First-principles data

r2SCAN+rVV10 gives an M-phase (P21/c) Hf0.5Zr0.5O2 (001) film with 6 layers of metal ions and vacuum on both sides (Hf and Zr in alternate planes, with 1 × (3 O replaced by 2 N) on each face per 27 Å² cell) (remark: not checked against measurements) a ⟨d_bond⟩ in cation layer 1 from the higher-E_vac face of 2.083 angstrom, a ⟨d_bond⟩ in cation layer 2 from the higher-E_vac face of 2.110 angstrom, a ⟨d_bond⟩ in cation layer 3 from the higher-E_vac face of 2.137 angstrom, a ⟨d_bond⟩ in cation layer 4 from the higher-E_vac face of 2.140 angstrom, a ⟨d_bond⟩ in cation layer 5 from the higher-E_vac face of 2.129 angstrom and a ⟨d_bond⟩ in cation layer 6 from the higher-E_vac face of 2.094 angstrom. r2SCAN+rVV10 gives a freestanding (111)-oriented HfO2 thin film 5 cation layers thick, cut from the ferroelectric orthorhombic Pca2_1 phase (polar axis c, at -3% biaxial strain, bare, faces named by its polarization as cut) (remark: not checked against measurements; the film left that phase as it relaxed, and what it became depends on the search) a layer-averaged bond length for cation layer 1 (layer 1 at the positive polar face) of 2.154 angstrom, a layer-averaged bond length for cation layer 2 (layer 1 at the positive polar face) of 2.145 angstrom, a layer-averaged bond length for cation layer 3 (layer 1 at the positive polar face) of 2.142 angstrom, a layer-averaged bond length for cation layer 4 (layer 1 at the positive polar face) of 2.145 angstrom and a layer-averaged bond length for cation layer 5 (layer 1 at the positive polar face) of 2.154 angstrom. r2SCAN+rVV10 predicts that a freestanding (111)-oriented ZrO2 thin film 5 cation layers thick, cut from the ferroelectric orthorhombic Pca2_1 phase (polar axis c, 1×2 cell, with 3 × (OH⁻ added on the positive face and H⁺ added on the negative face) per 92 Å² cell) (remark: not checked against measurements) has a layer-averaged bond length for cation layer 1 (layer 1 at the positive polar face) of 2.132 angstrom, a layer-averaged bond length for cation layer 2 (layer 1 at the positive polar face) of 2.168 angstrom, a layer-averaged bond length for cation layer 3 (layer 1 at the positive polar face) of 2.150 angstrom, a layer-averaged bond length for cation layer 4 (layer 1 at the positive polar face) of 2.147 angstrom and a layer-averaged bond length for cation layer 5 (layer 1 at the positive polar face) of 2.126 angstrom.